DFT results

dissociation of adsorbed SiBrCl into SiBr* and Cl* on Si-terminated t-MoSi2(112) (tetragonal) by harmonic transition-state theory on r2SCAN+rVV10//rev-vdW-DF2 (remark: the same calculation in rev-vdW-DF2 missed its lab check on barriers) -> log10 k_fwd (s⁻¹) at 200 °C 8.8, log10 k_fwd (s⁻¹) at 300 °C 9.4, log10 k_fwd (s⁻¹) at 400 °C 9.9
Pca2₁ Hf0.5Zr0.5O2 with 6.25% Ge on the cation sites, single-domain (001) epitaxial film at +2% in-plane biaxial strain, single Hf15Zr15Ge2O64 SQS, 1 ∥ long axis, 3 ∥ polarization defined relative to the fluorite phase by DFT-LDA (remark: not checked against measurements) -> piezoelectric charge constant d33,f of a clamped film, perpendicular to the film plane -6.41 pm/V
Si-Si bond oxidation by H2SO5 in water (silicon cluster model SiH(SiH3)2-SiH3), 3 additional explicit water molecules, 1 M preassociated etchant, single-step oxidation by ωB97M-V/SMD//B3LYP-D4 (remark: this method missed its lab check) -> ΔE_elec of the reactant complex vs. separated reactants -23.2 kJ/mol, electronic energy of the product complex relative to the isolated reactants -517.5 kJ/mol
3C-silicon carbide in F-43m, No. 216, point defect Ga_C, charge state +2, 3 unpaired electrons, free-carrier scattering neglected, defect concentration 1 × 10²⁰ cm⁻³, T = 300 K, RTA by r2SCAN + T-matrix and Boltzmann transport (remark: this method missed its lab check on dopants that give free carriers; the defect's scattering is probably a little low; leaves out scattering by the defect's spin or reorientation; may not be converged in the phonon mesh) -> phonon frequency at 50% cumulative lattice thermal conductivity 2.0 THz, phonon mean free path (MFP) at which cumulative κ reaches 50% of the total 2400 nm
Si dangling bond (backed by three O) near the interface of nitrided SiO2 on Si0.75Ge0.25(110) strained to Si, d_int = 6.1 Å (in a-SiO2, from interface #1) by HSE06 hybrid DFT (remark: one site in one model; one charge is only metastable; this method missed its lab check) -> vertical charge transition level above the Si0.75Ge0.25 VBM (charge -1 → 0) 0.59 eV, energy gained by relaxing the defect in charge state 0 from the geometry of charge state -1 1.25 eV, offset ΔQ of the potential energy minima in the configuration coordinate diagram, 0/-1 1.9 amu^½ Å
TS1 structure on the aqueous-phase pathway for Si–N scission of Si(OH)3-NHBH2 (a molecular model of SiBN) by the HF2⁻ anion, 3 further explicit waters, etchant at 1 mol/L, associative path; at this point: Si-F forms by B3LYP-D4/C-PCM -> distance between the central Si and the leaving N 1.743 Å, imaginary frequency magnitude 189 cm^-1, incipient Si–F bond length 2.293 Å, bond angle between the attacking and departing groups 79 degrees
an isolated pair of neutral Ar and K atoms, lowest electronic state found, classical scattering by the repulsive part of the potential, K striking Ar at rest, by laboratory energy by scalar-relativistic r2SCAN (remark: not checked against measurements) -> S_n(E = 198 eV) 375 eV Å², S_n(E = 594 eV) 614 eV Å², S_n(E = 1979 eV) 907 eV Å², S_n(E = 5936 eV) 1170 eV Å²
β-Si3N4(0001) surface bearing 6.0 NH2 and 6.0 NH per nm², with adsorbed SiH4, adsorbed without dissociation, 0.67/nm² by HSE06-D3//r2SCAN+rVV10 (remark: not checked against measurements) -> adsorption energy (negative if bound) -0.29 eV
alpha-quartz silica, point defect Os_Si, μ_tot(q = -1) = 3 μB, μ_tot(q = -2) = 2 μB, q = -1 in a metastable atomic configuration by HSE06 hybrid DFT (remark: such barriers missed their lab check, and real ones can be far lower) -> classical electron capture barrier at charge -1 from the configuration coordinate diagram 0.36 eV, Marcus barrier for conduction-band electron capture by the -1 charge state 0.16 eV
RhCl3 adsorbed on Si-terminated MnP-type RhSi(011) (axes b < a < c) precovered with 3.8 N(CH3)2 per nm², 1.58 nm² cell by rev-vdW-DF2 (remark: the layer rearranges into a higher form than its reference, and a lower one may exist; an adsorbed state may be short-lived; it may split as it lands) -> shortest Rh–Si bond length between adsorbate and surface 2.30 Å, nearest-neighbour distance from adsorbate Rh to surface Rh 2.75 Å, shortest Cl–Rh bond length between adsorbate and surface 2.54 Å, shortest Cl–Si bond length between adsorbate and surface 2.31 Å, longest Rh–Cl bond in the adsorbed species 2.44 Å
asymmetric 71° grain boundary (0 -1 1)/(2 -3 1) in δ-Ni2Si by r2SCAN meta-GGA -> r_max of the interstitial voids (to the nearest nucleus) 1.80 Å
Si-doped Σ13 (510)[001] symmetric tilt grain boundary of bcc Mo, interstitial, 3.95 solute atoms/nm² by r2SCAN + Landauer transport (remark: this method missed its lab check on pure metals' clean boundaries; may not be converged) -> excess specific resistance relative to the clean boundary 0.295 fΩ m², RA 0.883 fΩ m², mean electron reflection probability 52.2 %, Landauer conductance per unit area 0.5911 ×10¹⁵ S/m²
pristine Ru(0001), reaction [C5H14NSi]* + RuCp2 → C5H5* + [C5H14NSi]Ru(C5H5)* (RuCp2 = bis(cyclopentadienyl)ruthenium) at a full inhibitor layer of (dimethylamino)trimethylsilane (bound by SiMe3(NMe2) → SiC5H14N* + ½ H2; 1.9 per nm²), A = 1.57 nm² per cell by optB88-vdW//r2SCAN+rVV10 (remark: not checked against measurements; from a constrained structure, not a true saddle) -> transition-state energy relative to the separated reactants 2.46 eV, activation energy from the adsorbed state 3.12 eV
amorphous indium zinc oxide with an atomic In:Zn ratio of 2:1, Zn atom (bonded to 5 O at 1.94 to 2.26 Å), sample 1, generated by quenching, no defect introduced by r2SCAN with semicore states (remark: such values missed their lab check; a learned potential made the glass) -> ⁶⁷Zn NMR quadrupolar coupling parameter C_Q 21.6 MHz
phenol adsorbed on bare TiN(100), adsorbed without dissociation, 0.86/nm² by r2SCAN+rVV10 -> distortion energy of the surface on adsorption 0.06 eV, deformation energy of the adsorbate 0.06 eV, adsorbate-surface interaction energy E_int at the adsorbed geometry -1.24 eV, adsorption energy contribution from nonlocal vdW correlation -0.53 eV
clean C54-TiSi2(001), HfCl4 adsorbed on a full inhibitor layer of butanethiol (bound by BuSH → C4H9S* + H*; 5.1 per nm²), less one molecule per cell,, A = 1.57 nm² per cell by rev-vdW-DF2//r2SCAN+rVV10 (remark: not checked against measurements; includes a rearrangement of the surface; it binds more strongly between the inhibitors; the slab has a lower form) -> adsorption energy for molecular (undissociated) adsorption, negative if favourable -0.32 eV
(110) MgF2, reaction MgBr2* → Mg vacancy + MgBr2(g) at a top Mg atom (originally bonded to 5 F), surface area of 1.58 nm² per cell by rev-vdW-DF2//r2SCAN+rVV10 (remark: not checked against measurements; a state may be metastable) -> energy required for desorption of the etch product 3.53 eV
CaGa in Cmcm, No. 63, structure optimized with r2SCAN, axes chosen so that b > c > a by PBEsol + Boltzmann transport with a constant relaxation time (remark: the same calculation in r2SCAN missed its lab check on Hall coefficients for a constant mean free path; the lattice has imaginary phonons at 295 K in one or more functionals; so anisotropic that a polycrystal's value can lie far from the mean) -> ordinary R_H at 295 K (H ∥ a, low-field limit, negative if electron-like) 4.15 ×10⁻¹⁰ m³/C, ordinary R_H at 295 K (H ∥ b, low-field limit, negative if electron-like) -1.37 ×10⁻¹⁰ m³/C, ordinary Hall coefficient R_0 in the low-field limit (T = 295 K, H ∥ c, negative for electrons) 0.394 ×10⁻¹⁰ m³/C, directional mean of the ordinary Hall coefficient for ω_cτ ≪ 1 at 295 K (R_H < 0 for electrons) 1.06 ×10⁻¹⁰ m³/C
HfSiO4 in non-crystalline form, one Ar atom, at one supercell's bottleneck, ringed by 3 Hf, 2 Si and 5 O atoms and centred 2.04 Å from the nearest atom of the empty host, with a closest Ar–O contact of 2.58 Å by transition-state theory on r2SCAN+rVV10 (remark: not checked against measurements; a learned potential made the glass; uncertain by an order of magnitude or more; a real film may be far more permeable) -> log10 P at 25 °C for that cell (dilute-gas permeability P in mol/(m·s·Pa)) -52.4, log10 P at 200 °C for that cell (dilute-gas permeability P in mol/(m·s·Pa)) -38.4, log10 P at 400 °C for that cell (dilute-gas permeability P in mol/(m·s·Pa)) -31.2, log10 P at 900 °C for that cell (dilute-gas permeability P in mol/(m·s·Pa)) -24.0
Mo(CO)2⁻ + PF3 channel of dissociative attachment to Mo(CO)2(PF3) in the gas phase by r2SCAN-D4//ωB97X-D3(BJ) (remark: not checked against measurements) -> 0 K thermochemical limit for the reaction 1.14 eV
interstitial H in the SiO2/Si(111) interface region, d = 9.0 Å into Si from interface 2, 2-fold Si coordination for q = +1, 1-fold for q = -1 by HSE06 hybrid DFT (remark: one site in one model; this method missed its lab check) -> Fermi-contact term A_iso for Si-29, atom of highest spin density, q = 0 -103.7 MHz
gas-phase reaction YCl3(NCMe) → YCl3 + MeCN, NCMe: acetonitrile by a collision-limit estimate on ωB97M(2)//PBE0-D3(BJ) (remark: not checked against measurements) -> upper bound on log10(k∞/s⁻¹) at 200 °C 2.2, upper bound on log10(k∞/s⁻¹) at 300 °C 4.7, upper bound on log10(k∞/s⁻¹) at 400 °C 6.5
Pca2₁ Hf0.5Zr0.5O2 with 6.25% Si on the cation sites, single-domain (001) epitaxial film at -3% in-plane biaxial strain, single Hf15Zr15Si2O64 SQS, 1 ∥ long axis, 3 ∥ polarization defined relative to the fluorite phase by DFT (PBEsol) (remark: not checked against measurements) -> second-order elastic constant C44 86 GPa, second-order elastic constant C55 95 GPa, second-order elastic constant C66 135 GPa
cleavage of the Si–Si bond in the Si cluster model SiH(SiH3)F-SiH3 by aqueous OH⁻, 3 added explicit waters, c(etchant) = 1 mol/L, along the associative path by PBE0-D3(BJ)/SMD//B3LYP-D4 (remark: this method missed its lab check) -> G_rel of the reactant complex (RC) at 25 °C, with the infinitely separated reactants set to zero 38.4 kJ/mol, Gibbs free energy of the first intermediate (adduct) relative to the separated reactants at 25 °C -9.8 kJ/mol, Gibbs free energy of TS2 (Si–Si bond cleavage) relative to the separated reactants at 25 °C 10.0 kJ/mol, relative free energy of the bond-cleaved second intermediate bearing a new group on its center (25 °C, sum of isolated reactants set to zero) 3.3 kJ/mol, G_rel of the product complex (25 °C, reference: infinitely separated reactants) -93.8 kJ/mol